{"formula": "Sr5Pd2Sn", "sg": "I4/mcm, No. 140", "xc": "DFT (r2SCAN)", "plasma frequency ω_p [eV]": 1.96, "rms Fermi velocity ⟨v_F²⟩^(1/2) [×10⁵ m/s]": 2.85, "figure of merit ρ_0λ [×10⁻¹⁶ Ω m²]": 39.2, "transport spin polarisation [%]": -13}
{"formula": "AgZnSn", "sg": "C2/m", "xc": "DFT (r2SCAN)", "plasma frequency ω_p [eV]": 7.02, "rms Fermi velocity ⟨v_F²⟩^(1/2) [×10⁵ m/s]": 11.7, "figure of merit ρ_0λ [×10⁻¹⁶ Ω m²]": 12.3, "minimum plasma frequency [eV]": 5.83, "Drude plasma energy (maximum over directions) [eV]": 7.98, "ρλ product along the best axis [×10⁻¹⁶ Ω m²]": 9.90}